With r2SCAN+rVV10, we obtain for Cl₂ on clean Cu(100) (coverage 0.99 per nm², reacted: split into 2 × Cl (on Cu), 1 Cl-Cl bond opened) a net Bader charge on the adsorbate's original atoms of -1.14 e and an adsorbate-induced work-function shift, Δφ of 0.11 eV.